Computed values

Crystal	Space group	Case	Method	Result
YVSi2 (yttrium vanadium silicide)	Pmc21, no. 26	(010) facet, 5.4 Å film	DFT (PBE)	density of states within about 0.2 eV of the Fermi level 1.330 states/eV per atom
half-Heusler NiMnSb(110) surface	-	8.3 Å film	DFT (PBE)	density of states within about 0.2 eV of the Fermi level 0.332 states/eV per atom; largest spin moment on one atom 3.742 μB
Cu3Au-type Pt3Mn(111) surface	-	6.8 Å film	RPBE	density of states within about 0.2 eV of the Fermi level 1.045 states/eV per atom; spin polarisation near the Fermi level -8.95 %; largest spin moment on one atom 4.053 μB
Pt(111) surface	-	20.6 Å film	DFT (PBE)	density of states within about 0.2 eV of the Fermi level 1.939 states/eV per atom
intermetallic Y3Ag2	-	thin (100)-oriented layer, about 8 Å thick, with Au for the outermost Ag	DFT (PBE)	density of states within about 0.2 eV of the Fermi level 1.355 states/eV per atom
ScVC2 (scandium vanadium carbide)	R-3m, no. 166	(11-20) facet, 6.1 Å film	DFT (PBE)	density of states within about 0.2 eV of the Fermi level 0.254 states/eV per atom
HfGa2-type TiAl2(001) surface	-	17.9 Å film	DFT (PBE)	density of states within about 0.2 eV of the Fermi level 0.452 states/eV per atom
intermetallic Fe3Ni2	-	thin (0001)-oriented layer, about 8 Å thick ({111} on the underlying cubic axes), with W for the outermost Fe	WC	density of states within about 0.2 eV of the Fermi level 1.115 states/eV per atom; spin polarisation near the Fermi level -18.96 %; largest spin moment on one atom 2.396 μB
CaF2-type CoSi2(111) surface	-	12.4 Å film	r2SCAN meta-GGA	density of states within about 0.2 eV of the Fermi level 0.491 states/eV per atom
D019 NbCo3(0001) surface	-	6.2 Å film	DFT (PBEsol)	density of states within about 0.2 eV of the Fermi level 1.895 states/eV per atom
1T-RhTe2(11-20) surface	-	9.8 Å film	DFT (PBE)	density of states within about 0.2 eV of the Fermi level 0.604 states/eV per atom
intermetallic RuIr(100) surface	C2/m, no. 12	8.8 Å film	DFT (PBEsol)	density of states within about 0.2 eV of the Fermi level 1.212 states/eV per atom